Simulation summary

DFT (PBE) gives ScBr3 (R-3) an E_f of -1.75 eV per atom.
r2SCAN meta-GGA predicts that AcMnSiF (P4/nmm) has a V/N of 19.7 A^3/atom.
r2SCAN meta-GGA predicts that MnFeSi (Pnma) has a largest local moment of 3.14 Bohr magnetons, a saturation magnetic polarisation J_s of 1.60 T, an abs(P(E_F)) of 42 % and an energy change from FM to the most stable non-FM ordering of 129 meV per magnetic atom.
r2SCAN meta-GGA predicts that Si4As2S11 (Cm) has a magnetic moment of 0.00 μB/atom.
As measured, ZrCl (R-3m) has a formation enthalpy of -63 kcal/mol, or -1.37 eV/atom (single crystal, 298.15 K). DFT-LDA gives ZrCl (R-3m) an E_f of -1.50 eV per atom.
r2SCAN meta-GGA predicts that LiTiReAs (F-43m) has a magnetic moment of 0.15 μB/atom.
PBEsol+DMFT at 600 K, paramagnetic predicts that Fe3O4 (I41/amd) (double counting: following, kelvin: 600) has a largest screened local moment along one axis from paramagnetic DMFT of 4.8 Bohr magnetons and a maximum root-mean-square z component of the instantaneous local moment in DMFT of 4.77 Bohr magnetons.
r2SCAN+rVV10 predicts that K5Na3Pt4As8 (Pmm2) has an E_f of -0.56 eV per atom.